With rVV10, we obtain for GeBi2Te4 in R-3m, No. 166 (-1.5% uniaxial strain along [0001]) a calculated band gap of 0.44 eV. Experiment gives unstrained GeBi2Te4 (R-3m) a band gap of 0.18 eV.
Calculations on WVC2 in R-3m, No. 166 (on the lattice of WTiC2) with HSE06 yield a calculated band gap of 0.00 eV.